1. Na2GeWN4 [Pc]: r2SCAN meta-GGA theoretical band gap 2.62 eV
2. KAgI2 [C2/c]: HSE06 hybrid DFT theoretical band gap 3.47 eV